{"compound": "orthorhombic V₂GaSn₂", "space_group": "Cmce", "method": "DFT-r2SCAN", "unscreened Drude ħω_p [eV]": 1.22, "smallest eigenvalue of the unscreened plasma frequency tensor [eV]": 0.79, "lowest bulk plasmon energy [eV]": 16.20, "percentage of solar radiation absorbed by an opaque slab [%]": 46, "light transmittance τ_v of a 10 nm layer [%]": 18, "hyperbolic bandwidth [eV]": 0.00}
{"compound": "Rh2NbGa", "space_group": "I4/mmm", "method": "DFT-r2SCAN", "minimum Rh–Ga interatomic distance [Å]": 2.72, "minimum Rh–Nb interatomic distance [Å]": 2.72}
{"compound": "tetragonal NbRu₂Cu", "space_group": "P4/mmm", "method": "DFT-r2SCAN", "mean Bader charge on niobium atoms [e]": 1.30, "mean Bader charge on ruthenium atoms [e]": -0.56, "mean Bader charge on copper atoms [e]": -0.19}
{"compound": "monoclinic HfZrTiNi₂Pd₂As₄", "space_group": "Pm", "method": "DFT-r2SCAN", "Hf 5d orbital occupancy per atom": 3.0, "hafnium 5d band centre (filled states only, Fermi level at zero) [eV]": -3.34, "Zr 4d orbital occupancy per atom": 3.2, "zirconium 4d band centre (filled states only, Fermi level at zero) [eV]": -3.05, "Ti 3d orbital occupancy per atom": 2.9, "titanium 3d band centre (filled states only, Fermi level at zero) [eV]": -2.35}